Relaxed structures from a DFT study of the etch step (*Ge)3GeH + CF3(g) → (*Ge)3Ge• + CHF3(g) (CF3• taking H) on Ge(111), with one H on each top Ge atom

They can include metastable forms, forms that only their symmetry keeps from distorting, and reference structures, such as a clean host or a free molecule. Many lattices were held, and may come from another functional. Learned potentials proposed many of the starting structures, and made any amorphous part.

A slab (1 C, 3 F, 54 Ge and 18 H atoms, net moment 1 μB), relaxed in r2SCAN+rVV10 with the first 27 atoms held:
76
Lattice="11.9997 0 0 -5.9999 10.3921 0 0 0 27.5" pbc="T T F"
H 0 0 6
H 4 0 6
H 8 0 6
H -2 3.464 6
H 2 3.464 6
H 6 3.464 6
H -4 6.928 6
H 0 6.928 6
H 4 6.928 6
Ge 0 0 7.541
Ge 4 0 7.541
Ge 8 0 7.541
Ge -2 3.464 7.541
Ge 2 3.464 7.541
Ge 6 3.464 7.541
Ge -4 6.928 7.541
Ge 0 6.928 7.541
Ge 4 6.928 7.541
Ge 0 2.309 8.358
Ge 4 2.309 8.358
Ge 8 2.309 8.358
Ge -2 5.773 8.358
Ge 2 5.773 8.358
Ge 6 5.773 8.358
Ge -4 9.237 8.358
Ge 0 9.237 8.358
Ge 4 9.237 8.358
Ge 0 2.309 10.795
Ge 3.999 2.302 10.793
Ge 7.999 2.307 10.794
Ge -2.001 5.769 10.795
Ge 1.999 5.77 10.799
Ge 6 5.77 10.798
Ge -3.997 9.237 10.795
Ge -0.004 9.234 10.794
Ge 4 9.237 10.798
Ge 6.001 1.149 11.608
Ge 1.999 1.152 11.614
Ge 10.002 1.154 11.614
Ge 0 4.616 11.619
Ge 4.001 4.614 11.611
Ge 8.001 4.614 11.616
Ge -1.999 8.076 11.613
Ge 2.004 8.078 11.615
Ge 6 8.078 11.61
Ge 5.998 1.15 14.047
Ge 2.001 1.15 14.056
Ge 10.003 1.155 14.056
Ge 0.002 4.619 14.062
Ge 4.001 4.611 14.066
Ge 8.001 4.613 14.057
Ge -1.998 8.079 14.054
Ge 2.004 8.078 14.073
Ge 6.001 8.077 14.067
Ge 8.001 0.003 14.835
Ge -1.997 3.461 14.847
Ge 2 3.457 14.847
Ge 6.005 3.453 14.841
Ge -3.994 6.921 14.843
Ge 4.005 6.917 14.849
Ge -5.998 10.389 14.844
Ge -1.997 10.387 14.839
Ge 0.001 6.926 14.851
H 0.006 -0.001 16.394
H 7.992 0.024 16.383
H 6.011 3.441 16.39
H -1.997 3.457 16.396
H 2.003 3.452 16.396
H -3.984 6.921 16.393
H -0.005 6.926 16.4
H -1.99 10.387 16.389
H 3.595 8.166 17.483
C 3.327 8.6 18.453
F 1.995 8.68 18.58
F 3.836 9.834 18.575
F 3.8 7.848 19.453

A slab (1 C, 3 F, 54 Ge and 18 H atoms, net moment 1 μB), relaxed in r2SCAN+rVV10 with the first 27 atoms held:
76
Lattice="11.9997 0 0 -5.9999 10.3921 0 0 0 27.5" pbc="T T F"
H 0 0 6
H 4 0 6
H 8 0 6
H -2 3.464 6
H 2 3.464 6
H 6 3.464 6
H -4 6.928 6
H 0 6.928 6
H 4 6.928 6
Ge 0 0 7.541
Ge 4 0 7.541
Ge 8 0 7.541
Ge -2 3.464 7.541
Ge 2 3.464 7.541
Ge 6 3.464 7.541
Ge -4 6.928 7.541
Ge 0 6.928 7.541
Ge 4 6.928 7.541
Ge 0 2.309 8.358
Ge 4 2.309 8.358
Ge 8 2.309 8.358
Ge -2 5.773 8.358
Ge 2 5.773 8.358
Ge 6 5.773 8.358
Ge -4 9.237 8.358
Ge 0 9.237 8.358
Ge 4 9.237 8.358
Ge 0.023 2.301 10.795
Ge 4.022 2.303 10.794
Ge 8.022 2.301 10.794
Ge -1.975 5.764 10.795
Ge 2.024 5.767 10.795
Ge 6.025 5.766 10.795
Ge -3.973 9.231 10.795
Ge 0.024 9.232 10.793
Ge 4.027 9.23 10.796
Ge 2.024 1.147 11.614
Ge 6.023 1.148 11.611
Ge 10.024 1.147 11.614
Ge 0.027 4.61 11.612
Ge 4.025 4.611 11.61
Ge 8.026 4.609 11.612
Ge -1.971 8.073 11.609
Ge 2.025 8.077 11.609
Ge 6.029 8.075 11.615
Ge 2.026 1.146 14.056
Ge 6.026 1.144 14.054
Ge 10.028 1.143 14.057
Ge 0.024 4.607 14.054
Ge 4.026 4.606 14.052
Ge 8.026 4.605 14.054
Ge -1.973 8.074 14.05
Ge 2.02 8.075 14.05
Ge 6.028 8.073 14.058
Ge -1.974 3.452 14.843
Ge 2.026 3.456 14.84
Ge 6.026 3.453 14.841
Ge -3.968 6.915 14.835
Ge 0.024 6.916 14.838
Ge 4.021 6.918 14.821
Ge -5.971 10.381 14.847
Ge -1.974 10.382 14.841
Ge 2.028 10.382 14.841
H 6.02 3.449 16.391
H -1.972 3.454 16.393
H 2.028 3.456 16.391
H -3.952 6.916 16.384
H 0.023 6.917 16.388
H 4.033 6.908 16.371
H -5.972 10.383 16.397
H -1.974 10.378 16.391
H 2.026 10.377 16.392
C 5.491 6.827 18.339
F 6.283 5.768 18.395
F 6.196 7.946 18.356
F 4.606 6.809 19.32
